First-principles data

[r2SCAN meta-GGA] La₃Ni₈Cu (R3m): absorptive part ε_2 of the interband dielectric function averaged from 800 to 2500 nm = 48
[r2SCAN meta-GGA] Pd2Pt3Cu4 (C2/m): absorptive part ε_2 of the interband dielectric function averaged from 800 to 2500 nm = 59